Computed values

In8RuZr2 [P4/mmm, #123]
functional: r²SCAN
B0: 89 GPa